Computed values

We ran r²SCAN on Na3Cd2SbS6 (C2/m) and found that its hole eff. mass (b direction) is 1.0 m0, its hole effective mass at 5° from the a axis is 1.4 m0 and its mh* (5° from c*) is 4.5 m0. We ran r²SCAN on RbNd(CO3)2 (C2/c, No. 15) and found that its hole effective mass mh* at 21° to the [101] axis is 3.1 m0, its hole eff. mass (b direction) is 6.1 m0 and its hole effective mass mh* at 9° to the [10−1] axis is 17 m0.